| Formula | Space group | Case | Functional | Remark | Result |
|---|---|---|---|---|---|
| Ba₃Sb₂O | Pbam | p-type carriers | HSE06 + spin-orbit coupling | - | Seebeck coefficient at 900 K and a carrier concentration of 1e+18 cm⁻³ 162 μV K⁻¹; Seebeck coefficient at 900 K and a carrier concentration of 1e+19 cm⁻³ 470 μV K⁻¹; Seebeck coefficient at 900 K and a carrier concentration of 1e+20 cm⁻³ 293 μV K⁻¹; Seebeck coefficient at 900 K and a carrier concentration of 1e+21 cm⁻³ 115 μV K⁻¹ |
| Mg₂SnO₄ | P4₁22 | conduction-band electrons | r2SCAN + spin-orbit coupling | - | Seebeck coefficient at 900 K and a carrier concentration of 1e+18 cm⁻³ -502 μV K⁻¹; Seebeck coefficient at 900 K and a carrier concentration of 1e+19 cm⁻³ -306 μV K⁻¹; Seebeck coefficient at 900 K and a carrier concentration of 1e+20 cm⁻³ -132 μV K⁻¹ |
| BeCdGe2P4 | I-4 | electrons | r2SCAN + spin-orbit coupling | - | Seebeck coefficient at 900 K and a carrier concentration of 1e+18 cm⁻³ -655 μV K⁻¹; Seebeck coefficient at 900 K and a carrier concentration of 1e+19 cm⁻³ -461 μV K⁻¹; Seebeck coefficient at 900 K and a carrier concentration of 1e+20 cm⁻³ -280 μV K⁻¹; Seebeck coefficient at 900 K and a carrier concentration of 1e+21 cm⁻³ -150 μV K⁻¹ |
| SnV₄O₁₂ | C2 | p-type carriers | r2SCAN + spin-orbit coupling | The holes are so heavy that they may hop rather than move in bands, which the calculation assumes | Seebeck coefficient at 900 K and a carrier concentration of 1e+18 cm⁻³ 832 μV K⁻¹; Seebeck coefficient at 900 K and a carrier concentration of 1e+19 cm⁻³ 634 μV K⁻¹; Seebeck coefficient at 900 K and a carrier concentration of 1e+20 cm⁻³ 436 μV K⁻¹; Seebeck coefficient at 900 K and a carrier concentration of 1e+21 cm⁻³ 238 μV K⁻¹ |
| PdAg₂S | Cmcm | p-type carriers | HSE06 + spin-orbit coupling | - | Seebeck coefficient at 900 K and a carrier concentration of 1e+18 cm⁻³ 0 μV K⁻¹; Seebeck coefficient at 900 K and a carrier concentration of 1e+19 cm⁻³ 1 μV K⁻¹; Seebeck coefficient at 900 K and a carrier concentration of 1e+20 cm⁻³ 2 μV K⁻¹; Seebeck coefficient at 900 K and a carrier concentration of 1e+21 cm⁻³ 17 μV K⁻¹ |
| Ba₂MgBi₂ | Ibam | p-type carriers | HSE06 + spin-orbit coupling | - | Seebeck coefficient at 900 K and a carrier concentration of 1e+18 cm⁻³ 64 μV K⁻¹; Seebeck coefficient at 900 K and a carrier concentration of 1e+19 cm⁻³ 316 μV K⁻¹; Seebeck coefficient at 900 K and a carrier concentration of 1e+20 cm⁻³ 227 μV K⁻¹; Seebeck coefficient at 900 K and a carrier concentration of 1e+21 cm⁻³ 79 μV K⁻¹ |
| Ca2ZnF6 | P21/c | electrons | HSE06 + spin-orbit coupling | - | Seebeck coefficient at 900 K and a carrier concentration of 1e+18 cm⁻³ -564 μV K⁻¹; Seebeck coefficient at 900 K and a carrier concentration of 1e+19 cm⁻³ -367 μV K⁻¹; Seebeck coefficient at 900 K and a carrier concentration of 1e+20 cm⁻³ -180 μV K⁻¹ |
| Li₃OBr antiperovskite | - | p-type carriers | r2SCAN + spin-orbit coupling | - | Seebeck coefficient at 900 K and a carrier concentration of 1e+18 cm⁻³ 861 μV K⁻¹; Seebeck coefficient at 900 K and a carrier concentration of 1e+19 cm⁻³ 663 μV K⁻¹; Seebeck coefficient at 900 K and a carrier concentration of 1e+20 cm⁻³ 465 μV K⁻¹; Seebeck coefficient at 900 K and a carrier concentration of 1e+21 cm⁻³ 272 μV K⁻¹ |
| CdCl2-type CdBr₂ | - | conduction-band electrons | r2SCAN + spin-orbit coupling | - | Seebeck coefficient at 900 K and a carrier concentration of 1e+18 cm⁻³ -485 μV K⁻¹; Seebeck coefficient at 900 K and a carrier concentration of 1e+19 cm⁻³ -290 μV K⁻¹; Seebeck coefficient at 900 K and a carrier concentration of 1e+20 cm⁻³ -129 μV K⁻¹ |
| LaCO | C2/m | p-type carriers | HSE06 + spin-orbit coupling | - | Seebeck coefficient at 900 K and a carrier concentration of 1e+18 cm⁻³ 793 μV K⁻¹; Seebeck coefficient at 900 K and a carrier concentration of 1e+19 cm⁻³ 594 μV K⁻¹; Seebeck coefficient at 900 K and a carrier concentration of 1e+20 cm⁻³ 397 μV K⁻¹; Seebeck coefficient at 900 K and a carrier concentration of 1e+21 cm⁻³ 208 μV K⁻¹ |
| PtOF₂ | Pca2₁ | p-type carriers | HSE06 + spin-orbit coupling | The holes are so heavy that they may hop rather than move in bands, which the calculation assumes | Seebeck coefficient at 900 K and a carrier concentration of 1e+18 cm⁻³ 815 μV K⁻¹; Seebeck coefficient at 900 K and a carrier concentration of 1e+19 cm⁻³ 617 μV K⁻¹; Seebeck coefficient at 900 K and a carrier concentration of 1e+20 cm⁻³ 419 μV K⁻¹; Seebeck coefficient at 900 K and a carrier concentration of 1e+21 cm⁻³ 221 μV K⁻¹ |
| wurtzite AlSb | P63mc | holes | r2SCAN + spin-orbit coupling | The undoped crystal's own electrons and holes change the coefficient by 10 μV/K or more up to 10¹⁸ per cm³ at 900 K, and the second set's often at heavier doping and lower temperature too. Those values hang on the gap, and on giving electrons and holes the same relaxation time. r2SCAN usually makes a gap too narrow. HSE06 gives these bands a gap of 1.42 eV | Seebeck coefficient at 900 K and a carrier concentration of 1e+18 cm⁻³ 560 μV K⁻¹; Seebeck coefficient at 900 K and a carrier concentration of 1e+19 cm⁻³ 376 μV K⁻¹; Seebeck coefficient at 900 K and a carrier concentration of 1e+20 cm⁻³ 199 μV K⁻¹; Seebeck coefficient at 900 K and a carrier concentration of 1e+21 cm⁻³ 72 μV K⁻¹ |
| BaTe2O6 | Cmcm | holes | r2SCAN + spin-orbit coupling | - | Seebeck coefficient at 900 K and a carrier concentration of 1e+18 cm⁻³ 799 μV K⁻¹; Seebeck coefficient at 900 K and a carrier concentration of 1e+19 cm⁻³ 601 μV K⁻¹; Seebeck coefficient at 900 K and a carrier concentration of 1e+20 cm⁻³ 403 μV K⁻¹; Seebeck coefficient at 900 K and a carrier concentration of 1e+21 cm⁻³ 206 μV K⁻¹ |
| CsTmS2 | R-3m | holes | r2SCAN + spin-orbit coupling | - | Seebeck coefficient at 900 K and a carrier concentration of 1e+18 cm⁻³ 740 μV K⁻¹; Seebeck coefficient at 900 K and a carrier concentration of 1e+19 cm⁻³ 542 μV K⁻¹; Seebeck coefficient at 900 K and a carrier concentration of 1e+20 cm⁻³ 348 μV K⁻¹; Seebeck coefficient at 900 K and a carrier concentration of 1e+21 cm⁻³ 182 μV K⁻¹ |
| Cu₃PSe₃S | Cm | conduction-band electrons | HSE06 + spin-orbit coupling | - | Seebeck coefficient at 900 K and a carrier concentration of 1e+18 cm⁻³ -599 μV K⁻¹; Seebeck coefficient at 900 K and a carrier concentration of 1e+19 cm⁻³ -414 μV K⁻¹; Seebeck coefficient at 900 K and a carrier concentration of 1e+20 cm⁻³ -234 μV K⁻¹; Seebeck coefficient at 900 K and a carrier concentration of 1e+21 cm⁻³ -107 μV K⁻¹ |
| In₃GeO₆ | Cmc2₁ | conduction-band electrons | HSE06 + spin-orbit coupling | - | Seebeck coefficient at 900 K and a carrier concentration of 1e+18 cm⁻³ -3 μV K⁻¹; Seebeck coefficient at 900 K and a carrier concentration of 1e+19 cm⁻³ -3 μV K⁻¹; Seebeck coefficient at 900 K and a carrier concentration of 1e+20 cm⁻³ -3 μV K⁻¹; Seebeck coefficient at 900 K and a carrier concentration of 1e+21 cm⁻³ 1 μV K⁻¹ |
| stannite Cu₂ZnSnS₄ | - | p-type carriers | r2SCAN + spin-orbit coupling | The undoped crystal's own electrons and holes change the coefficient by 10 μV/K or more up to 10¹⁹ per cm³ at 600 K and up to 10²⁰ at 900 K, and the second set's often at heavier doping and lower temperature too. Those values, of which some even have their sign reversed, hang on the gap, and on giving electrons and holes the same relaxation time. r2SCAN usually makes a gap too narrow. HSE06 gives these bands a gap of 1.16 eV | Seebeck coefficient at 900 K and a carrier concentration of 1e+18 cm⁻³ -100 μV K⁻¹; Seebeck coefficient at 900 K and a carrier concentration of 1e+19 cm⁻³ 72 μV K⁻¹; Seebeck coefficient at 900 K and a carrier concentration of 1e+20 cm⁻³ 334 μV K⁻¹; Seebeck coefficient at 900 K and a carrier concentration of 1e+21 cm⁻³ 174 μV K⁻¹ |
| Ca₂Zn₂As₃ | C2/m | conduction-band electrons | r2SCAN + spin-orbit coupling | The undoped crystal's own electrons and holes change the coefficient by 10 μV/K or more up to 10¹⁸ per cm³ at 600 K and up to 10¹⁹ at 900 K, and the second set's often at heavier doping and lower temperature too. Those values, of which some even have their sign reversed, hang on the gap, and on giving electrons and holes the same relaxation time. r2SCAN usually makes a gap too narrow. HSE06 gives these bands a gap of 0.80 eV | Seebeck coefficient at 900 K and a carrier concentration of 1e+18 cm⁻³ 23 μV K⁻¹; Seebeck coefficient at 900 K and a carrier concentration of 1e+19 cm⁻³ -214 μV K⁻¹; Seebeck coefficient at 900 K and a carrier concentration of 1e+20 cm⁻³ -213 μV K⁻¹; Seebeck coefficient at 900 K and a carrier concentration of 1e+21 cm⁻³ -62 μV K⁻¹ |
| NaEr(PO₄)F | C2/m | conduction-band electrons | DFT-HSE06 | - | Seebeck coefficient at 900 K and a carrier concentration of 1e+18 cm⁻³ -546 μV K⁻¹; Seebeck coefficient at 900 K and a carrier concentration of 1e+19 cm⁻³ -350 μV K⁻¹; Seebeck coefficient at 900 K and a carrier concentration of 1e+20 cm⁻³ -166 μV K⁻¹ |
| CuC₃N₃H₄Br | P1̄ | conduction-band electrons | HSE06 + spin-orbit coupling | - | Seebeck coefficient at 900 K and a carrier concentration of 1e+18 cm⁻³ -787 μV K⁻¹; Seebeck coefficient at 900 K and a carrier concentration of 1e+19 cm⁻³ -589 μV K⁻¹; Seebeck coefficient at 900 K and a carrier concentration of 1e+20 cm⁻³ -390 μV K⁻¹; Seebeck coefficient at 900 K and a carrier concentration of 1e+21 cm⁻³ -191 μV K⁻¹ |
| Na2HPO4 | P21/c | holes | r2SCAN + spin-orbit coupling | The holes are so heavy that they may hop rather than move in bands, which the calculation assumes | Seebeck coefficient at 900 K and a carrier concentration of 1e+18 cm⁻³ 869 μV K⁻¹; Seebeck coefficient at 900 K and a carrier concentration of 1e+19 cm⁻³ 670 μV K⁻¹; Seebeck coefficient at 900 K and a carrier concentration of 1e+20 cm⁻³ 472 μV K⁻¹; Seebeck coefficient at 900 K and a carrier concentration of 1e+21 cm⁻³ 273 μV K⁻¹ |
| ErAgS2 | I41md | holes | r2SCAN + spin-orbit coupling | - | Seebeck coefficient at 900 K and a carrier concentration of 1e+18 cm⁻³ 696 μV K⁻¹; Seebeck coefficient at 900 K and a carrier concentration of 1e+19 cm⁻³ 499 μV K⁻¹; Seebeck coefficient at 900 K and a carrier concentration of 1e+20 cm⁻³ 301 μV K⁻¹; Seebeck coefficient at 900 K and a carrier concentration of 1e+21 cm⁻³ 111 μV K⁻¹ |
| BeO | F-43m | electrons | HSE06 + spin-orbit coupling | - | Seebeck coefficient at 900 K and a carrier concentration of 1e+18 cm⁻³ -635 μV K⁻¹; Seebeck coefficient at 900 K and a carrier concentration of 1e+19 cm⁻³ -437 μV K⁻¹; Seebeck coefficient at 900 K and a carrier concentration of 1e+20 cm⁻³ -244 μV K⁻¹; Seebeck coefficient at 900 K and a carrier concentration of 1e+21 cm⁻³ -86 μV K⁻¹ |
| Ba₂ZnAs₂ | Ibam | p-type carriers | r2SCAN + spin-orbit coupling | The undoped crystal's own electrons and holes change the coefficient by 10 μV/K or more up to 10¹⁹ per cm³ at 900 K, and the second set's often at heavier doping and lower temperature too. Those values hang on the gap, and on giving electrons and holes the same relaxation time. r2SCAN usually makes a gap too narrow. HSE06 gives these bands a gap of 1.11 eV | Seebeck coefficient at 900 K and a carrier concentration of 1e+18 cm⁻³ 288 μV K⁻¹; Seebeck coefficient at 900 K and a carrier concentration of 1e+19 cm⁻³ 523 μV K⁻¹; Seebeck coefficient at 900 K and a carrier concentration of 1e+20 cm⁻³ 339 μV K⁻¹; Seebeck coefficient at 900 K and a carrier concentration of 1e+21 cm⁻³ 143 μV K⁻¹ |